Computed values

DFT-r2SCAN gives trigonal Ca4Al2Sb2Se3 (P-3m1) a magnetic moment per atom of 0.00 Bohr magnetons per atom. DFT-r2SCAN predicts that a (001)-oriented tetragonal Sr2CaZn2 surface (I4/mmm) has an adsorption energy of the undissociated N2 molecule with the r²SCAN meta-GGA of -0.83 eV.